Computed values

[LDA] Ti3NbSi4 (Pmmm, no. 47), -1.5% isotropic strain within the (100) plane: average volume per atom = 14.0 A^3/atom
[GFN1-xTB (tight binding)] wurtzite Si0.5Ge0.5, +1.2% isotropic strain within the (0001) plane: average volume per atom = 23.6 A^3/atom